DFT results

r2SCAN gives LuCs2F5 [Amm2] an ε(0) of 8.1.

Experimentally, Ba0.5Sr0.5TiO3 (alloy, Pm-3m) has an optical gap of 3.2 eV (film, spin-coated at 8000 rpm on Si, annealed at 850 C, Tauc plot from reflectance). r2SCAN predicts that BaSrTi2O6 [Pmm2] has a calculated VBM–CBM gap of 2.54 eV.

r2SCAN, from the Fermi surface gives TaCoB2 [Pnma] an average Drude plasma frequency of 1.94 eV.

r2SCAN+rVV10 gives Ba2TeI2 [R-3m] a volumetric mass density of 4.56 g/cm3, an E_hull (compound itself excluded from the hull) of 65 meV/atom and a cohesive energy (E_coh) of 4.01 eV atom⁻¹.

HSE06 predicts that AuHgP [F-43m] has a calculated VBM–CBM gap of 0.00 eV.

r2SCAN predicts that Bi4Ti2SnO12 [R3] has a magnetization M of 0.00 μB per atom.

r2SCAN gives Sb4AsF15 [Ama2] a V/N of 16.6 A^3/atom.

r2SCAN predicts that H-LaBO3 [P21/m] has a bulk modulus B_0 of 110 GPa.

a learned potential, at 300 K with vibrations, on a structure that the potential relaxed and DFT didn't predicts that Ni4NdAs3 [P4/mmm] has a MLIP atomic volume at 300 K with phonon contributions of 15.33 A^3/atom.

When HgS (P3221) is measured, the band gap is 2.1 eV (red form). HSE06+D3 gives cinnabar (mercury sulfide) [P3_221] a calculated VBM–CBM gap of 2.15 eV.

r2SCAN predicts that Pb6TlS7 [R-3] has a V/N of 26.6 A^3/atom.

r2SCAN predicts that Hf2SrRaO6 [Cmcm] has an ε(0) of 53.1.